crystal  symmetry  functional  result
GaNbWO$_6$  P4$_2$nm  r2SCAN meta-GGA  net spin moment 0.00 Bohr magnetons per atom
VSi  P213  r2SCAN meta-GGA  atomic volume 13.1 Å³ per atom
Sc(H$_2$PO$_4$)$_3$ (scandium dihydrogen phosphate)  R3c  HSE06 hybrid DFT  calculated electronic band gap 7.60 eV
Zr$_3$TaWN$_3$  P4/nmm  r2SCAN meta-GGA  atomic volume 13.4 Å³ per atom
SnN2O6  P21/m  r2SCAN+rVV10  atomic volume 13.7 Å³ per atom
Ba$_2$CuCoN$_2$  P2/c  r2SCAN meta-GGA  atomic volume 20.7 Å³ per atom
CoGa$_4$Al  I4/mcm  r2SCAN meta-GGA  calculated electronic band gap 0.00 eV
Mg3MoO6  R3  r2SCAN meta-GGA  G-modulus 79 GPa; elastic modulus (E) 202 GPa